{"compound": "ZnIrRhZr", "space_group": "F-43m", "method": "DFT-r2SCAN", "compression modulus [GPa]": 205}
{"compound": "Sc4C7", "space_group": "P2_1/c", "method": "DFT-r2SCAN", "compression modulus [GPa]": 139}